First-principles data

We ran DFT-PBEsol on the Fe2Co(10-10) surface [#164] (film thickness 3.4 Å) and found that its magnetization M is 2.44 Bohr magnetons per atom.
When the K2MnH6(110) surface [#225] (film thickness 11.4 Å) is calculated with r²SCAN+rVV10, the magnetization M is 0.33 Bohr magnetons per atom.